DFT results

[r²SCAN] B₁₀CdNb₂O₂Ti₄ (space group P6̄m2): formation energy = -1.24 eV atom⁻¹
[r2SCAN+rVV10] N₄Si₂W (space group P6₃/mmc): formation energy = -1.17 eV atom⁻¹